At the PBEsol level, cubic Pb1 Th1 in #225 shows an electron-phonon-coupling-weighted log-average phonon energy of 9.3 meV and an electron–phonon coupling constant times mean square phonon energy of 12 meV².
According to PBEsol, rhombohedral As2 Te2 Ti3 in #166 has an electron-phonon-coupling-weighted log-average phonon energy of 17.0 meV, a clean-limit London penetration depth of 91 nm, an intrinsic coherence length ξ0 of 915 nm and an electron–phonon coupling constant times mean square phonon energy of 172 meV².
At the PBEsol level, hexagonal N1 Ti3 in #182 shows an electron-phonon-coupling-weighted log-average phonon energy of 23.4 meV and an electron–phonon coupling constant times mean square phonon energy of 218 meV².
At the PBEsol level, RhCu2 in P-3m1 shows an electron-phonon-coupling-weighted log-average phonon energy of 17.4 meV and an electron–phonon coupling constant times mean square phonon energy of 100 meV².
According to PBEsol, trigonal Cu2 Na1 S2 in #164 has an electron-phonon-coupling-weighted log-average phonon energy of 13.8 meV and an electron–phonon coupling constant times mean square phonon energy of 112 meV².
According to PBEsol, hexagonal B2 Mg1 Ni3 in #180 has an electron-phonon-coupling-weighted log-average phonon energy of 29.4 meV and an electron–phonon coupling constant times mean square phonon energy of 183 meV².
At the PBEsol level, tetragonal K1 Sb2 Zn2 in #139 shows an electron-phonon-coupling-weighted log-average phonon energy of 5.0 meV, a clean-limit London penetration depth of 55 nm, an intrinsic coherence length ξ0 of 5277 nm and an electron–phonon coupling constant times mean square phonon energy of 34 meV².
According to PBEsol, cubic Laves phase CaNi₂ has an electron-phonon-coupling-weighted log-average phonon energy of 18.8 meV and an electron–phonon coupling constant times mean square phonon energy of 82 meV².
At the PBEsol level, rhombohedral Ba2 N1 in #166 shows an electron-phonon-coupling-weighted log-average phonon energy of 15.9 meV, a clean-limit London penetration depth of 109 nm, an intrinsic coherence length ξ0 of 150 nm, a superconducting gap variation over the Fermi surface of 65 % and an electron–phonon coupling constant times mean square phonon energy of 258 meV².